G0W0@ωB97X-D3(BJ)//ωB97X-D3(BJ) run on gaseous GeCl4(py), name: tetrachloro(pyridine)germanium finished: binding energy of occupied level 7 (counted from the highest, with levels of like energy grouped) = 12.1 eV, binding energy of occupied level 8 (counted from the highest, with levels of like energy grouped) = 12.3 eV, binding energy of occupied level 9 (counted from the highest, with levels of like energy grouped) = 13.5 eV, binding energy of occupied level 10 (counted from the highest, with levels of like energy grouped) = 13.9 eV, binding energy of occupied level 11 (counted from the highest, with levels of like energy grouped) = 14.1 eV, binding energy of occupied level 12 (counted from the highest, with levels of like energy grouped) = 14.7 eV
G0W0@ωB97X-D3(BJ)//ωB97X-D3(BJ) run on gaseous AlMe(SiMe3), name: methyl(trimethylsilyl)aluminium (remark: not checked against measurements) finished: binding energy of occupied level 7 (counted from the highest, with levels of like energy grouped) = 13.6 eV, binding energy of occupied level 8 (counted from the highest, with levels of like energy grouped) = 13.8 eV, binding energy of occupied level 9 (counted from the highest, with levels of like energy grouped) = 14.3 eV, binding energy of occupied level 10 (counted from the highest, with levels of like energy grouped) = 14.6 eV, binding energy of occupied level 11 (counted from the highest, with levels of like energy grouped) = 15.5 eV, binding energy of occupied level 12 (counted from the highest, with levels of like energy grouped) = 21.9 eV
G0W0@ωB97X-D3(BJ)//ωB97X-D3(BJ) run on gaseous POBr2, name: dibromooxophosphorus (remark: not checked against measurements) finished: binding energy of occupied level 7 (counted from the highest, with levels of like energy grouped) = 12.3 eV, binding energy of occupied level 8 (counted from the highest, with levels of like energy grouped) = 12.5 eV, binding energy of occupied level 9 (counted from the highest, with levels of like energy grouped) = 12.5 eV, binding energy of occupied level 10 (counted from the highest, with levels of like energy grouped) = 13.8 eV, binding energy of occupied level 11 (counted from the highest, with levels of like energy grouped) = 14.5 eV, binding energy of occupied level 12 (counted from the highest, with levels of like energy grouped) = 14.6 eV
G0W0@ωB97X-D3(BJ)//ωB97X-D3(BJ) run on gaseous TaCl2(NH2), name: amidodichlorotantalum (remark: not checked against measurements; a ground state's spin is unsure; spin-contaminated) finished: binding energy of occupied level 7 (counted from the highest, with levels of like energy grouped) = 17.3 eV, binding energy of occupied level 8 (counted from the highest, with levels of like energy grouped) = 24.7 eV, binding energy of occupied level 9 (counted from the highest, with levels of like energy grouped) = 26.7 eV
G0W0@ωB97X-D3(BJ)//ωB97X-D3(BJ) run on gaseous SiH2(C2H4), name: (ethylene)dihydridosilicon finished: binding energy of occupied level 7 (counted from the highest, with levels of like energy grouped) = 17.3 eV, binding energy of occupied level 8 (counted from the highest, with levels of like energy grouped) = 19.7 eV
G0W0@ωB97X-D3(BJ)//ωB97X-D3(BJ) run on gaseous CoF3, name: cobalt trifluoride (remark: not checked against measurements) finished: binding energy of occupied level 7 (counted from the highest, with levels of like energy grouped) = 15.5 eV, binding energy of occupied level 8 (counted from the highest, with levels of like energy grouped) = 16.0 eV, binding energy of occupied level 9 (counted from the highest, with levels of like energy grouped) = 16.3 eV, binding energy of occupied level 10 (counted from the highest, with levels of like energy grouped) = 16.6 eV, binding energy of occupied level 11 (counted from the highest, with levels of like energy grouped) = 17.1 eV, binding energy of occupied level 12 (counted from the highest, with levels of like energy grouped) = 18.6 eV
G0W0@ωB97X-D3(BJ)//ωB97X-D3(BJ) run on gaseous cyclohexene finished: binding energy of occupied level 7 (counted from the highest, with levels of like energy grouped) = 14.1 eV, binding energy of occupied level 8 (counted from the highest, with levels of like energy grouped) = 14.7 eV, binding energy of occupied level 9 (counted from the highest, with levels of like energy grouped) = 15.4 eV, binding energy of occupied level 10 (counted from the highest, with levels of like energy grouped) = 16.7 eV, binding energy of occupied level 11 (counted from the highest, with levels of like energy grouped) = 17.3 eV, binding energy of occupied level 12 (counted from the highest, with levels of like energy grouped) = 19.7 eV
G0W0@ωB97X-D3(BJ)//ωB97X-D3(BJ) run on gaseous WMe6, name: hexamethyltungsten (remark: not checked against measurements) finished: binding energy of occupied level 7 (counted from the highest, with levels of like energy grouped) = 13.9 eV, binding energy of occupied level 8 (counted from the highest, with levels of like energy grouped) = 14.6 eV, binding energy of occupied level 9 (counted from the highest, with levels of like energy grouped) = 15.2 eV, binding energy of occupied level 10 (counted from the highest, with levels of like energy grouped) = 21.0 eV, binding energy of occupied level 11 (counted from the highest, with levels of like energy grouped) = 21.7 eV, binding energy of occupied level 12 (counted from the highest, with levels of like energy grouped) = 22.5 eV
G0W0@ωB97X-D3(BJ)//ωB97X-D3(BJ) run on gaseous Co(MeCp)(chd), name: (1,3-cyclohexadiene)(methylcyclopentadienyl)cobalt (remark: not checked against measurements) finished: binding energy of occupied level 7 (counted from the highest, with levels of like energy grouped) = 9.0 eV, binding energy of occupied level 8 (counted from the highest, with levels of like energy grouped) = 10.7 eV, binding energy of occupied level 9 (counted from the highest, with levels of like energy grouped) = 11.6 eV, binding energy of occupied level 10 (counted from the highest, with levels of like energy grouped) = 12.4 eV, binding energy of occupied level 11 (counted from the highest, with levels of like energy grouped) = 12.7 eV, binding energy of occupied level 12 (counted from the highest, with levels of like energy grouped) = 13.0 eV
G0W0@ωB97X-D3(BJ)//ωB97X-D3(BJ) run on gaseous PF5, name: phosphorus pentafluoride finished: binding energy of occupied level 7 (counted from the highest, with levels of like energy grouped) = 19.2 eV
G0W0@ωB97X-D3(BJ)//ωB97X-D3(BJ) run on gaseous TaI4, name: tantalum tetraiodide (remark: not checked against measurements) finished: binding energy of occupied level 7 (counted from the highest, with levels of like energy grouped) = 12.6 eV, binding energy of occupied level 8 (counted from the highest, with levels of like energy grouped) = 21.0 eV, binding energy of occupied level 9 (counted from the highest, with levels of like energy grouped) = 21.4 eV